DFT results

We ran DD-RSH-CAM on ZrIrBi (#216) and found that its theoretical VBM–CBM gap is 0.91 eV.
We ran HSE06 hybrid DFT on NbGaF6 (#149) (+1.6% biaxial (0001) strain at constant perpendicular cell length) and found that its theoretical minimum direct energy gap is 4.432 eV.